* bare W(110), reaction HfCp(OMe)3 → C8H13HfO3* + H* (by C-H scission; HfCp(OMe)3 = (cyclopentadienyl)trimethoxohafnium) at a full inhibitor layer of acetylacetone (enol) (bound by Hacac → C5H7O2* + ½ H2; 2.7 per nm²), 1.48 nm² cell: r2SCAN+rVV10 QTAIM charge of the reacting C atom at the transition state 0.40 e, QTAIM charge of the reacting H atom at the transition state -0.16 e
* bare Ru(0001) slab, reaction Ru(acac)2(CO)2 → Ru(acac)2(CO)* + CO* (Ru(acac)2(CO)2 = bis(acetylacetonato)dicarbonylruthenium) at a full inhibitor layer of aniline (bound by aniline → C6H6N* + ½ H2; 1.9 per nm²), surface cell area 1.57 nm²: r2SCAN+rVV10 QTAIM charge of the reacting C atom at the transition state 0.67 e